When CdCl2 in P-3m1 is calculated with r²SCAN+rVV10, the CB to CB+1 separation ΔE at the CBM k-point is 2.68 eV, the smallest separation ΔE_min to the next band for near-edge hole states is 0.00 eV, the smallest principal effective mass of holes is 1.97 m0, the effective hole mass mh* along the direction of largest mass is 2.56 m0, the magnitude of the exchange splitting of the valence band edge is 0.00 eV and the vertical energy spacing from the valence band edge to the next band below is 0.00 eV. When K2SrTeI2 in Ibam is calculated with r²SCAN+rVV10, the CB to CB+1 separation ΔE at the CBM k-point is 0.09 eV, the smallest separation ΔE_min to the next band for near-edge hole states is 0.06 eV, the smallest principal effective mass of holes is 0.42 m0, the magnitude of the exchange splitting of the valence band edge is 0.00 eV and the vertical energy spacing from the valence band edge to the next band below is 0.18 eV. When ordered Mg0.8Zn0.2S in P21 is calculated with r2SCAN, the CB to CB+1 separation ΔE at the CBM k-point is 1.05 eV, the smallest separation ΔE_min to the next band for near-edge hole states is 0.00 eV, the smallest principal effective mass of holes is 0.78 m0, the effective hole mass mh* along the direction of largest mass is 2.94 m0, the magnitude of the exchange splitting of the valence band edge is 0.00 eV and the vertical energy spacing from the valence band edge to the next band below is 0.06 eV. When ScSbO4 in P2/c is calculated with r²SCAN+rVV10, the CB to CB+1 separation ΔE at the CBM k-point is 1.27 eV, the smallest separation ΔE_min to the next band for near-edge hole states is 0.00 eV, the smallest principal effective mass of holes is 1.79 m0, the effective hole mass mh* along the direction of largest mass is 5.60 m0, the magnitude of the exchange splitting of the valence band edge is 0.00 eV and the vertical energy spacing from the valence band edge to the next band below is 0.56 eV. When MgGeTeO6 in P42nm is calculated with r²SCAN+rVV10, the CB to CB+1 separation ΔE at the CBM k-point is 1.67 eV, the smallest separation ΔE_min to the next band for near-edge hole states is 0.40 eV, the smallest principal effective mass of holes is 1.47 m0, the effective hole mass mh* along the direction of largest mass is 1.93 m0, the magnitude of the exchange splitting of the valence band edge is 0.00 eV and the vertical energy spacing from the valence band edge to the next band below is 0.78 eV. We ran r2SCAN on zinc beryllium oxide (ZnBe2O3) in Cmc21 and found that its CB to CB+1 separation ΔE at the CBM k-point is 3.64 eV, its smallest separation ΔE_min to the next band for near-edge hole states is 0.00 eV, its smallest principal effective mass of holes is 0.93 m0, its effective hole mass mh* along the direction of largest mass is 6.94 m0, its magnitude of the exchange splitting of the valence band edge is 0.00 eV and its vertical energy spacing from the valence band edge to the next band below is 0.05 eV. When cesium gold iodide (Cs3AuI2) in P-3m1 is calculated with r²SCAN+rVV10, the CB to CB+1 separation ΔE at the CBM k-point is 0.40 eV, the smallest separation ΔE_min to the next band for near-edge hole states is 0.61 eV, the smallest principal effective mass of holes is 2.03 m0, the effective hole mass mh* along the direction of largest mass is 3.92 m0, the magnitude of the exchange splitting of the valence band edge is 0.00 eV and the vertical energy spacing from the valence band edge to the next band below is 0.80 eV. When tetragonal BaO2 in I4/mmm is calculated with r2SCAN, the CB to CB+1 separation ΔE at the CBM k-point is 2.29 eV, the smallest separation ΔE_min to the next band for near-edge hole states is 0.00 eV, the smallest principal effective mass of holes is 1.48 m0, the effective hole mass mh* along the direction of largest mass is 5.81 m0, the magnitude of the exchange splitting of the valence band edge is 0.00 eV and the vertical energy spacing from the valence band edge to the next band below is 0.00 eV.